Task: estimate the CCSD(T)//PBE0-D3(BJ) result for the gas-phase reaction Ru(cymene)(tmm) → Ru(cymene) + tmm (cymene: p-cymene, tmm: trimethylenemethane) (remark: not checked against measurements; a species has a lower, rearranged form).
Answer: enthalpy of reaction at 298 K 537.0 kJ mol⁻¹

Task: estimate the HSE06+D3(BJ)//r2SCAN+rVV10 result for a single Ni adatom on hydroxylated α-Al2O3(0001), with 15.3 bridging OH per nm² (unreacted with the surface) (remark: the same calculation in r2SCAN+rVV10 missed its lab check).
Answer: adsorption energy relative to the isolated gas-phase atom (positive = exothermic) 1.02 eV

Task: estimate the harmonic transition-state theory on RPBE//rev-vdW-DF2 result for the loss of one F atom from adsorbed PF2 to the Co/Si-terminated CoSi(100) surface, leaving PF* and F*.
Answer: log10(kf/s⁻¹) at 200 °C 9.3, log10(kf/s⁻¹) at 300 °C 10.0, log10(kf/s⁻¹) at 400 °C 10.5 and log10 of the backward rate constant in site⁻¹ s⁻¹ at 300 °C and unit coverages 5.9

Task: estimate the LAK on r2SCAN geometries result for an In atom (bonded to 5 O at 1.99 to 2.24 Å) in amorphous indium gallium zinc oxide with an atomic ratio of In:Ga:Zn = 3:1:2 (defect-free, quenched sample 1) (remark: such values missed their lab check, which had only other elements; a learned potential made the glass).
Answer: indium-115 quadrupolar coupling C_Q -268 MHz

Q: What does r2SCAN-D4/SMD//B3LYP-D4 with no outer waters give for the aqueous conversion of [Ce(C5H7O2)(OH)(H2O)5]⁺ (dodecahedral, doublet, ligand bound by 2 carbonyl O) to [Ce(C5H7O2)(OH)(H2O)4]⁺ (pentagonal bipyramidal, doublet, ligand bound by 2 carbonyl O) (balanced by liquid water; ligand, in any protonation state: acetylacetonate) (remark: not checked against measurements; Ce's f orbital was held fixed, which can move it by several kJ/mol)?
A: The ΔG⦵ at 25 °C is 0.8 kJ mol⁻¹.

Task: estimate the r2SCAN result for an O atom (bonded to 2 In, 1 Ga and 1 Zn at 2.02 to 2.34 Å) in amorphous indium gallium zinc oxide with an atomic ratio of In:Ga:Zn = 2:1:1 (defect-free, quenched sample 6) (remark: such values missed their lab check; a learned potential made the glass).
Answer: ¹⁷O quadrupole coupling C_Q (eQV_zz/h) 2.51 MHz and asymmetry parameter of the nuclear quadrupole interaction 0.08

Q: What does detailed balance with unit sticking on optB88-vdW//rev-vdW-DF2 give for adsorbed CH3CH2CH3 on silicon-terminated MoSi2(10-11) (hexagonal polymorph) (remark: the same calculation in rev-vdW-DF2 missed its lab check on binding energies)?
A: The log10 k_des (s⁻¹) at 200 °C is 11.1, the log10 k_des (s⁻¹) at 300 °C is 11.7 and the log10 k_des (s⁻¹) at 400 °C is 12.0.

Q: What does TASK give for an N dangling bond (backed by two Si) near the interface of nitrided SiO2 on Si(110) (0.2 Å into the Si from interface 2) (remark: one site in one model; the defect moves or rebonds away from this site; the same calculation in HSE06 failed its lab check)?
A: The +1/0 trap level above the silicon valence band edge is 0.40 eV.

Q: What does r2SCAN+rVV10 give for originally adsorbate-free Ge(100) with buckled dimer rows in p(2×2) order, with 0.8 HBr nm⁻² added by adsorption (1.28 nm² cell) (remark: from a provisional projection)?
A: The mean H-Ge ICOHP for added hydrogen bonded to 1 Ge is -6.05 eV and the ICOBI_avg (H–Ge) for added H with 1 H–Ge bonds is 0.93.

Task: estimate the r2SCAN result for an O atom (bonded to 3 In and 1 Ga at 1.93 to 2.31 Å) in a-InGaZnO4 model prepared by cooling at 270 K/ps (defect-free, quenched sample 8) (remark: such values missed their lab check; a learned potential made the glass).
Answer: ¹⁷O quadrupole coupling C_Q (eQV_zz/h) -2.69 MHz and asymmetry parameter of the nuclear quadrupole interaction 0.40

Task: estimate the rev-vdW-DF2 result for H adatom on Rh(111) already carrying 9.9 CO species/nm² (1.01 nm² cell) (remark: this method missed its lab check on clean surfaces).
Answer: formation energy relative to H2(g) -0.28 eV and ΔE_ads relative to the clean surface (positive = weaker adsorption) 0.24 eV

Task: estimate the ωB97M-V without VV10//ωB97X-D3(BJ) result for gaseous TeO (name: tellurium monoxide) (remark: not checked against measurements).
Answer: mean static electronic polarizability volume α′ 6.03 Å3

Task: estimate the scalar-relativistic LDA result for an isolated neutral B–Cl atom pair (lowest electronic state found, head-on collision, by centre-of-mass energy) (remark: not checked against measurements).
Answer: distance of closest approach at 1 eV 1.215 angstrom, distance of closest approach at 3 eV 1.176 angstrom, distance of closest approach at 10 eV 1.080 angstrom, distance of closest approach at 30 eV 0.931 angstrom, distance of closest approach at 100 eV 0.699 angstrom and distance of closest approach at 300 eV 0.4675 angstrom

Task: estimate the optB88-vdW//r2SCAN+rVV10 result for the reaction SiMe3(NHSiMe3) → C6H18NSi2* + H* (by C-H scission; SiMe3(NHSiMe3) = hexamethyldisilazane) on clean (110) surface of molybdenum (1.12 nm² cell) (remark: not checked against measurements).
Answer: ΔEr for forming the adsorbed products from the non-interacting reactants, with the surface annealed -1.89 eV

Q: What does transition-state theory with Eckart tunneling on CCSD(T)//ωB97X-D3(BJ) give for the gas-phase reaction between YCl3 and atomic H yielding YCl2 and HCl by abstraction (remark: not checked against measurements; its basis overbinds saddles with such heavy atoms, so the barrier is probably too low)?
A: The decadic logarithm of the reaction rate constant in cm³ per molecule per second at 100 °C in the high-pressure limit is -19.1, the decadic logarithm of the reaction rate constant in cm³ per molecule per second at 200 °C in the high-pressure limit is -16.6, the decadic logarithm of the reaction rate constant in cm³ per molecule per second at 300 °C in the high-pressure limit is -15.2 and the decadic logarithm of the reaction rate constant in cm³ per molecule per second at 400 °C in the high-pressure limit is -14.3.

Q: What does r2SCAN+rVV10 give for the reaction [C5HF6O2]* + HfCp(NMe2)3 → NMe2* + [C5HF6O2]Hf(C5H5)(NMe2)2 (HfCp(NMe2)3 = (cyclopentadienyl)tris(dimethylamido)hafnium) at a full inhibitor layer of hexafluoroacetylacetone (enol) (bound by Hhfac + NH2* → C5HO2F6* + NH3; 1.7 per nm²), less one molecule per cell, on NH2/NH-terminated amorphous Si3N4 (4.3 NH2/nm², 4.3 NH/nm²) (1.16 nm² cell) (remark: not checked against measurements; a higher saddle may lie on the way; from a constrained structure, not a true saddle; its edge-sharing tetrahedra may be unusually reactive; one patch of a glass that a learned potential made; other bonds change too; the slab has a lower form)?
A: The ΔETS (vs. separated reactants) is 1.11 eV and the energy barrier with respect to the adsorbed state is 2.27 eV.

Task: estimate the LAK on r2SCAN geometries result for an O atom (bonded to 3 Ga; to 4 Ga without the defect; 2.47 Å from the defect) at interstitial H (charge -1; as H on metal; nearest metals Ga at 1.7 Å, Ga at 1.8 Å, Ga at 2.6 Å, Ga at 3.2 Å and Ga at 3.4 Å) in amorphous Ga2O3 (remark: such values missed their lab check; a learned potential made the glass; usually not the lowest form at this charge).
Answer: ¹⁷O quadrupole coupling C_Q (eQV_zz/h) 4.05 MHz

Q: What does ωB97X-D3(BJ) give for gaseous CH2BrI⁺ (doublet, rearranged, cation of: bromoiodomethane)?
A: The C-H distance (min.) is 1.084 angstrom, the C–Br separation is 1.916 angstrom and the C–I separation is 2.106 angstrom.

Task: estimate the r2SCAN+rVV10 result for a surface Si atom (bonded to 2 Si and 4 Ti; 0.1 Å below the surface's top heavy atom; one of 16 alike) of clean C54-TiSi2(001) (remark: the thin slab distorts; the surface is metastable, as it has a lower form).
Answer: smallest bond length d(Si–Si) 2.43 angstrom, maximum Si–Si bond length 2.51 angstrom, Si-Ti bond length (min) 2.58 angstrom and Si-Ti bond length (max) 2.86 angstrom

Q: What does PBEsol + a Boltzmann size-effect model give for Al2IrLi (Fm-3m) (averaged over orientations, single crystal with fully diffuse surfaces) (remark: not checked against measurements; its bulk resistivity comes from a calculation that missed its lab check)?
A: The electrical resistivity as a 5 nm thin film at 295 K is 17.7 μΩ-cm, the electrical resistivity as a 10 nm thin film at 295 K is 13.7 μΩ-cm, the electrical resistivity as a 20 nm thin film at 295 K is 11.5 μΩ-cm and the electrical resistivity as a 50 nm thin film at 295 K is 10.2 μΩ-cm.

Q: What does LAK on r2SCAN geometries give for a Ga atom (neighbours O at 1.89, 1.90, 1.98 and 2.08 Å; H at 1.83 Å; nearest metal Zn at 2.87 Å; 1.76 Å from the defect) at an O vacancy holding one H (charge -1; as H on metal; the missing O was bonded to 2 In and 1 Ga; nearest metals Ga at 1.8 Å, In at 1.8 Å, In at 2.0 Å, Ga at 3.2 Å and Ga at 3.2 Å) in amorphous indium gallium zinc oxide with an atomic ratio of In:Ga:Zn = 1:3:2 (remark: such values missed their lab check; a learned potential made the glass; it may ionize in a larger cell; metals trap two of the electrons, and in HSE06 such forms are almost never as stable as charge +1)?
A: The C_Q (e²qQ/h) of ⁷¹Ga is -12.3 MHz and the asymmetry parameter of the nuclear quadrupole interaction is 0.75.

Q: What does detailed balance with unit sticking on r2SCAN+rVV10//rev-vdW-DF2 give for AlClI2 adsorbed on Al-terminated θ-CuAl2(001) (remark: the same calculation in rev-vdW-DF2 missed its lab check on binding energies)?
A: The log10 k_des (s⁻¹) at 200 °C is -4.1, the log10 k_des (s⁻¹) at 300 °C is -0.5 and the log10 k_des (s⁻¹) at 400 °C is 2.0.

Q: What does RPBE give for B at the Σ3 (112)[1-10] symmetric tilt grain boundary in fcc Ir (1.38 solute atoms per nm²) (remark: the same calculation in r2SCAN missed its lab check)?
A: The minimum segregation energy over all sites, relative to the most stable bulk Ir site (negative if bound) is -1.45 eV.

Q: What does PBEsol give for the surface step with line direction [1-10] on the (110) plane of nickel monoaluminide (NiAl) (Pm-3m) (unreconstructed, one layer high, from the vicinal (3 3 -1) surface with terraces 8.6 Å wide, lowest-energy edge termination in PBEsol at midway chemical potentials, whose least coordinated atom is Al with 7 neighbours, with 0.5 more Al atoms per period than the crystal and its terraces would have, for the Ni atom with 9 neighbours within 2.98 Å)?
A: The outward displacement from the bulk position normal to the vicinal surface is -0.17 angstrom, the average bond length change relative to bulk is -2.0 % and the occupied d-band center relative to the Fermi level is -2.00 eV.

Q: What does r2SCAN give for interstitial O in amorphous In-Ga oxide (In:Ga = 3:1) (at a site where it rests at charge 0 as a peroxide ion, with O bonded to In at 2.20 Å, In at 2.24 Å, and O bonded to Ga at 1.89 Å, In at 2.14 Å, Fermi level at the conduction band minimum, against ½O2) (remark: a learned potential made the glass; not checked against measurements, and a related check on crystals missed; a single hole may be bound too weakly; one site in one model)?
A: The E^f (q = -1) is 0.24 eV.

Task: estimate the ωB97X-D3(BJ) result for gaseous Li(OH) (name: hydroxolithium).
Answer: Li–O separation 1.579 angstrom

Task: estimate the LAK on r2SCAN geometries result for an O atom (bonded to 2 In, 1 Ga and 1 Zn at 1.98 to 2.21 Å) in amorphous indium gallium zinc oxide with an atomic ratio of In:Ga:Zn = 4:1:1 (defect-free, quenched sample 4) (remark: such values missed their lab check; a learned potential made the glass).
Answer: ¹⁷O quadrupole coupling C_Q (eQV_zz/h) -2.38 MHz

Q: What does LDA give for t-Hf0.5Zr0.5O2:La (P42/nmc) with 12.5% La on the cation sublattice and 3.12% charge-compensating V_O on the O sublattice (stress-free, one quasi-random Hf14Zr14La4O62 cell) (remark: the same calculation in r2SCAN+rVV10 missed its lab check; the tetragonal cell is distorted, and is tetragonal only on average)?
A: The relative energy (polar Pca2_1 phase = 0) is -42.0 meV per formula unit.

Task: estimate the a collision-limit estimate on ωB97M-V//PBE0-D3(BJ) result for the gas-phase reaction MgClI → MgCl + I (remark: not checked against measurements).
Answer: log10 of an upper bound on the high-pressure rate constant in s⁻¹ at 200 °C -19.6, log10 of an upper bound on the high-pressure rate constant in s⁻¹ at 300 °C -13.4 and log10 of an upper bound on the high-pressure rate constant in s⁻¹ at 400 °C -9.0

Task: estimate the PBEsol on r2SCAN+rVV10 geometries result for the perovskite polymorph of SrHfO3 ((110) film at 0% biaxial strain, space group P-1, pseudocubic axes a ≤ b) (remark: this method missed its lab check).
Answer: optical relative permittivity parallel to a 4.42, high-frequency dielectric constant along b 4.45 and high-frequency dielectric constant along c 4.44

Q: What does ωB97X-D3(BJ) give for gaseous SiH3(OCH2CF3) (name: (2,2,2-trifluoroethoxy)silane)?
A: The ZPVE is 2.013 eV.

Task: estimate the ωB97M(2)//PBE0-D3(BJ) result for the gas-phase reaction GeH2(OH2) → GeH2 + H2O (remark: not checked against measurements).
Answer: bond dissociation enthalpy (BDE) at 298 K 50.9 kJ mol⁻¹